| crystal | functional | remark | Eth (thermochemical, 0 K) [eV] |
|---|---|---|---|
| SH⁻ formation from gaseous V(SH)4 by electron-induced ion-pair dissociation, leaving V(SH)3⁺ | B2GP-PLYP-D3(BJ)//ωB97X-D3(BJ) | not checked against measurements; spin-contaminated | 8.97 |